Calculated properties

[HSE06] m-HfO2, tin–tungsten complex (Sn_Hf–W_Hf), charge -2, spin 1, about C1 symmetry, nucleus: Hf with 7 O at 2.04 to 2.24 Å, 3.39 Å from the atom with the most spin (remark: hardly checked against measurements for such a metal; the isotropic part lacks core polarization): isotropic hyperfine coupling constant of ¹⁷⁷Hf = 9.01 MHz, axial part (A∥ − A_iso)/2 of the ¹⁷⁷Hf hyperfine tensor = 0.26 MHz